First-principles data

At the r2SCAN on HSE06 geometries level, a fluorine interstitial neighboring a hydrogen interstitial (Fᵢ–Hᵢ) in monoclinic hafnium dioxide (space group P2₁/c, #14) (charge +1, spin 1/2, about C1 symmetry, nucleus: Hf with 7 O at 2.05 to 2.24 Å, 3.06 Å from the atom with the most spin) shows a local spin population from Voronoi analysis of -0.006 electrons.
According to rev-vdW-DF2, the reaction MoCl5* + SiH3* → MoCl4* + SiH3Cl* on Si-terminated Mo3Si(110) (remark: this method puts whole depositions too far uphill) has a reaction energy for separately adsorbed reactants and products of -0.51 eV.
At the DD-PBE0 on HSE06 geometries level, a nitrogen-on-oxygen substitution neighboring a tin-on-silicon substitution (N_O–Sn_Si) in alpha-quartz silicon dioxide (space group P3₂21, #154) (charge 0, spin 1/2, about C1 symmetry, nucleus: O with 2 Si at 1.62 Å, 2.79 Å from the atom with the most spin) shows an isotropic hyperfine interaction with the oxygen-17 nucleus of 0.98 MHz, a ¹⁷O anisotropic HFCC A_aniso (A∥ = A_iso + 2A_aniso) of -1.26 MHz, an electric quadrupole interaction constant eQV_zz/h of O-17 of -5.25 MHz and a local spin population from Voronoi analysis of 0.005 electrons.
At the rev-vdW-DF2 level, the elementary step BNB* + * → BN* + B* on Ir(111) (remark: this method missed its lab check) shows a forward activation barrier from the adsorbed reactant of 1.63 eV.